DFT results

Q: What does r²SCAN+rVV10 give for the etch step (*Si)SiCl3 + *Ge-Cl → *Si-*Ge + SiCl4(g), where the two that stay were already bonded before the step (SiCl4 leaving, with a neighbour's Cl; once the site has reacted with 2 HCl) on Si$_{0.5}$Ge$_{0.5}$(100)-(2×1):Cl (one Cl per dimer atom) (Si center with initial d(Si–Cl) = 2.04, 2.04, 2.04 Å and d(Si–Si) = 2.38 Å, breaking the 2.38 Å bond, cell area 1.22 nm²) (remark: includes the strain of a crowded layer; its k-points omit Γ, so the gap may be too wide; may include the relief of strain in an etched pit; one random arrangement of the alloy)?
A: The vacuum-referenced energy of the slab's highest occupied state after reaction and desorption of any volatile product is -6.23 eV and the lowest unoccupied orbital energy ε$_{LUMO}$ of the slab relative to E$_{vac}$ (post-step, any volatile product removed) is -5.11 eV.

Task: estimate the r²SCAN on HSE06 geometries result for C on N's site next to Sc on Al's site in wurtzite AlN in P63mc (charge 0, spin 1/2, about C3v symmetry, nucleus: N with 4 Al at 1.88 to 1.90 Å, 2.93 Å from the atom with the most spin, mean of 3 alike).
Answer: C$_Q$(¹⁴N) -0.11 MHz and ∫(ρ↑ − ρ↓) dV over the atom's Voronoi cell 0.047 electrons

Task: estimate the DFT (r2SCAN) result for an O atom (bonded to 2 Ga and 1 Zn; 3.37 Å from the defect) at an O vacancy with one H 2.2 Å away (charge -1; as H on metal; the missing O was bonded to 2 Ga and 1 Zn; the metals nearest to the vacant site are Ga at 1.6 Å, Zn at 1.7 Å, Ga at 2.7 Å, Zn at 3.1 Å and Zn at 3.2 Å) in amorphous In-Ga-Zn-O (In:Ga:Zn = 1:1:2) (remark: such values missed their lab check; a learned potential made the glass; metals trap two of the electrons, and in HSE06 such forms are almost never as stable as charge +1; includes a lasting rearrangement of the glass).
Answer: ¹⁷O quadrupole coupling C_Q (eQV_zz/h) 5.21 MHz and η (EFG) 0.54

Q: What does HSE06 on r²SCAN geometries give for an O atom (bonded to 2 In and 1 Ga; to 1 In, 1 Ga and 1 Zn without the defect; 2.78 Å from the defect) at an O vacancy holding one H (charge +1; as H on metal; the missing O was bonded to 1 In and 2 Zn; nearest metals Zn at 1.9 Å, In at 1.9 Å, Zn at 1.9 Å, Ga at 3.5 Å and Ga at 3.7 Å) in amorphous In-Ga-Zn-O (In:Ga:Zn = 1:2:1) (remark: such values missed their lab check; a learned potential made the glass; includes a lasting rearrangement of the glass)?
A: The ¹⁷O quadrupole coupling C_Q (eQV_zz/h) is 4.72 MHz.

Q: What does DFT (r2SCAN) give for an O atom (bonded to 1 Ga and 3 Zn; 3.37 Å from the defect) at an O vacancy holding two H (charge +2; as one H on metal and a hydroxyl; the missing O was bonded to 2 Ga and 1 Zn; nearest metals Ga at 1.9 Å, Ga at 1.9 Å, Ga at 2.9 Å, Zn at 3.0 Å and Zn at 3.3 Å) in a-Ga-Zn-O (cation ratio Ga:Zn = 1:2) (remark: such values missed their lab check; a learned potential made the glass)?
A: The ¹⁷O quadrupole coupling C_Q (eQV_zz/h) is -2.25 MHz and the η (EFG) is 0.72.

Q: What does HSE06 on r²SCAN+rVV10 geometries give for an unsupported (100) nanosheet of 3 cation layers taken from the Pbcn polymorph of SnO$_2$ (isostructural with α-PbO$_2$) (Miller indices referred to a 4.7 × 5.7 × 5.2 Å cell, clean surface) (remark: not checked against measurements; the k-mesh can miss a band edge)?
A: The electron affinity from the bulk CBM, averaged over both surfaces is 6.63 eV.

Task: estimate the ωB97M-V/C-PCM//B3LYP-D4 result for the aqueous cleavage of the Si-O bond of Si(OH)-O at a corner of the cube Si8O12, whose other corners bear H (a cluster model of SiO2) by HF with H3O⁺ (3 further explicit waters, etchant at 1 mol/L, its parts already together, associative path) (remark: this method missed its lab check).
Answer: effective activation Gibbs energy at 25 °C (maximum rise above the lowest preceding minimum, reactants included) 85.8 kJ mol⁻¹ and log₁₀(k$_{TST}$/s⁻¹) per bond (25 °C, [preassociated etchant] = 1 M) -2.2

Task: estimate the RPBE//rev-vdW-DF2 result for the reaction ScCp2Cl* → ScCp2* + Cl* on Sc/Si-terminated ScSi(010) (axes c < a < b) (remark: this method puts whole depositions too far uphill).
Answer: reaction energy with each species adsorbed separately -0.18 eV

Q: What does B3LYP-D4/C-PCM give for the first intermediate (IM1) in the aqueous reaction of the HF$_2$⁻ ion with Si(NH$_2$)$_2$(OH)-NHSiH$_3$ (silicon nitride cluster model, Si-N cleavage) (no further explicit waters, etchant at 1 mol/L, associative path; at this point: adduct)?
A: The Si–N distance to the leaving group is 1.747 angstrom, the silicon–fluorine distance in the new bond is 1.728 angstrom and the ∠(new bond, bond to LG) is 90 deg.

Q: What does r²SCAN+rVV10 give for the reaction O-InMe(dmp)* + NH3 → O-In(NH2)(dmp)* + CH4 (co-reactant's ligand exchange; following O-H* + InMe2(dmp) → O-InMe(dmp)* + CH4; the grafted In is bonded to one O of the surface; dmp = 3-dimethylaminopropyl) on hydroxylated α-cristobalite SiO$_2$(101) (single silanols, 4.9 OH/nm²) (simulation box cross-sectional area: 1.63 nm2)?
A: The ZPVE correction to ΔE‡ referenced to the adsorbed reactants is -0.12 eV, the change in zero-point energy from the separated reactants to the transition state is -0.01 eV and the zero-point energy correction to the adsorption energy before reaction is 0.10 eV.

Q: What does RPBE//rev-vdW-DF2 give for the surface reaction RuH$_2$(PF$_3$)$_4$* + H* ⟶ RuH(PF$_3$)$_4$* + H$_2$* over Al-terminated RuAl(100) with 13.6 nm⁻² of preadsorbed H (slab area 1.61 × 10⁻¹⁴ cm² per cell) (remark: an adsorbed state may be short-lived; it may split as it lands)?
A: The activation energy E$_a$ (reference: reactants adsorbed separately) is 0.42 eV.

Q: What does harmonic transition-state theory on optB88-vdW//rev-vdW-DF2 give for the CH$_3$OH* → CH$_3$O* + H* step on the (10$\bar{1}$5) facet of Ru precovered with 0.6 p-cymene per nm² (1.69 nm² cell, cymene: p-cymene) (remark: the same calculation in rev-vdW-DF2 missed its lab check on clean surfaces' barriers; the search may have missed a lower arrangement of the layer; any barrier to entering the layer is left out)?
A: The common logarithm of the reaction probability per surface collision from the gas phase at 300 °C, layer blocking not included is 0.0.

Task: estimate the r²SCAN ΔSCF on r²SCAN+rVV10 geometries result for a C atom (bonded to 2 F and C, and to W of the surface; one of 2 alike) of intact adsorbed hexafluorobutadiene on pristine tungsten (110) substrate (coverage 0.88 × 10¹⁴ cm⁻²) (remark: its lab check passed, but had no case like this; at best metastable, as a reacted form is lower).
Answer: E$_B$(C 1s) (E$_F$ = 0, calibrated to one experimental line) 287.43 eV

Q: What does DFT (r2SCAN) give for AlSb (F-43m) with Be on 3.12% of the Al sites (5.4×10²⁰ cm⁻³) (periodic array of neutral dopants, at the undoped r2SCAN+rVV10 lattice, site symmetry -43m) (remark: not checked against measurements)?
A: The mean bond distance between the beryllium atom and its first neighbours is 2.492 angstrom, the Be off-center displacement is 0.00 angstrom and the ⟨d$_{NN}$⟩ of the replaced atom in the pure host is 2.667 angstrom.

Q: What does r²SCAN-D4/SMD//B3LYP-D4 give for aqueous-phase Si–N bond scission by F⁻/NH$_4$⁺ in the SiN_x model cluster Si(NH$_2$)(OH)$_2$-N(SiH$_3$)$_2$ (with 3 extra water molecules treated explicitly, 1 mol L⁻¹ preassembled etchant, via an associative pathway) (remark: this method missed its lab check; ωB97M-V's Si-N barriers are far below those from measured etch rates)?
A: The effective activation Gibbs energy at 25 °C (maximum rise above the lowest preceding minimum, reactants included) is 43.8 kJ mol⁻¹ and the log₁₀(k$_{TST}$/s⁻¹) per bond (25 °C, [preassociated etchant] = 1 M) is 5.1.

Task: estimate the HSE06 ΔSCF on r²SCAN geometries result for a Ga atom (with a share of the trapped electrons; neighbours O at 1.91, 1.93 and 1.95 Å; nearest metal Zn at 2.52 Å; 2.56 Å from the defect) at interstitial H (charge -1; as a hydroxyl; nearest metals Zn at 2.4 Å, Ga at 2.6 Å, Zn at 2.6 Å, Ga at 2.7 Å and Zn at 2.8 Å) in amorphous In-Ga-Zn oxide (In:Ga:Zn = 1:1:4) (remark: not checked against measurements; a learned potential made the glass; the structure isn't a minimum in HSE06; it may ionize in a larger cell; metals trap two of the electrons, and in HSE06 such forms are almost never as stable as charge +1; includes a lasting rearrangement of the glass; without the cell's charged background, about 0.2 eV higher per unit of positive charge).
Answer: XPS chemical shift ΔE$_b$ of the Ga 2p level relative to its mean in the defect-free film -0.83 eV

Task: estimate the DFT (r2SCAN) result for hexagonal ZnO in P6$_3$mc (wurtzite-type, uniaxial tensile stress ∥ [2$\bar{1}$$\bar{1}$0] added to a fixed isotropic tension of 2 GPa, cell otherwise relaxed, stress and strain taken from the prestressed state).
Answer: bond distance r_Zn–O (bond with the largest elongation, ε$_{tensile}$ = 12.5%) 2.030 angstrom, bond distance r_Zn–O (bond with the largest elongation, ε$_{tensile}$ = 15%) 2.044 angstrom, bond distance r_Zn–O (bond with the largest elongation, ε$_{tensile}$ = 17.5%) 2.056 angstrom, bond distance r_Zn–O (bond with the largest elongation, ε$_{tensile}$ = 18.2%) 2.060 angstrom and bond distance r_Zn–O (bond with the largest elongation, ε$_{tensile}$ = 20%) 2.060 angstrom

Q: What does harmonic transition-state theory on RPBE//rev-vdW-DF2 give for the SiH$_3$CH$_3$* → SiH$_2$CH$_3$* + H* step on Co/Si-terminated CoSi(100) carrying 0.6 preadsorbed 1,4-diisopropyl-1,4-diazabutadiene (iPr-dad) ligands per nm² (1.56 nm² cell, iPr-dad: 1,4-diisopropyl-1,4-diazabutadiene)?
A: The log10 of the reverse rate constant in s⁻¹ at 300 °C, per site at unit coverages is 8.5 and the common logarithm of the reaction probability per surface collision from the gas phase at 300 °C, layer blocking not included is -1.4.

Task: estimate the DFT (r2SCAN) result for cubic Al$_3$Sc in Pm$\bar{3}$m (L12 structure, tension along [111] at a constant negative pressure of −2 GPa, other stresses relaxed, stress and strain taken relative to the hydrostatic state).
Answer: H(ε = 15%) − H(ε = 0) in tension 143.8 meV per atom, H(ε = 17.5%) − H(ε = 0) in tension 181.1 meV per atom, H(ε = 20%) − H(ε = 0) in tension 218.5 meV per atom and H(ε = 22.5%) − H(ε = 0) in tension 255.5 meV per atom

Task: estimate the DFT (r2SCAN) result for antipolar orthorhombic (Pbca) ZrO2 with Al on 6.25% of the cation sites, Si on 3.12% of the cation sites and compensating vacancies on 1.56% of the O sites (stress-free, one quasi-random Zr29Al2SiO63 cell) (remark: not checked against measurements).
Answer: smallest pseudocubic lattice constant 5.042 angstrom, middle pseudocubic lattice parameter 5.081 angstrom and longest pseudocubic lattice constant 5.209 angstrom

Task: estimate the DFT (r2SCAN) result for Ge (Fd-3m) doped with 0.781 at.% substitutional Zn (3.4×10²⁰ cm⁻³) (periodically doped with neutral impurities, r2SCAN cell parameters from before doping) (remark: not checked against measurements).
Answer: theoretical shift in band-gap energy when only the dopants' lattice strain is included 0.001 eV

Task: estimate the HSE06-D3(BJ)//r²SCAN+rVV10 result for the etch step (*Si)(*SiH)2SiH + Cl2(g) → (*SiH)2SiHCl + *SiCl (Cl2 breaking the Si-Si back bond) on Si(110), with one H on each top Si atom (1.25 nm² cell) (remark: not checked against measurements).
Answer: ΔE$_{rxn}$ from isolated reactants to product -2.43 eV

Task: estimate the r²SCAN+rVV10 result for antipolar orthorhombic (Pbca) HfO2 with Sc on 6.25% of the cation sites and compensating vacancies on 1.56% of the O sites (clamped to the polar phase's (001) plane at +2% biaxial strain, in its own lowest orientation, one quasi-random Hf30Sc2O63 cell).
Answer: effective coordination of Sc atoms 6.3, average length of bonds to Sc 2.156 angstrom, effective coordination of Hf atoms 6.7, average length of bonds to Hf 2.143 angstrom, effective coordination of O atoms 3.4 and average length of bonds to O 2.142 angstrom

Task: estimate the r²SCAN+rVV10 result for a surface In atom (bonded to 5 O, and to Cl of the adsorbate; 0.9 Å below the adsorbate-free surface's top heavy atom; one of 2 alike) beside reacted Cl2 (split into Cl (on O) and Cl (on In)) on C-type (bixbyite) In$_2$O$_3$(111) without adsorbates (coverage 0.56 × 10¹⁴ cm⁻²) (remark: other products may be lower).
Answer: minimum In–O bond length 2.11 angstrom, length of the longest indium–oxygen bond 2.32 angstrom and In(surface)-Cl(adsorbate) bond distance 2.63 angstrom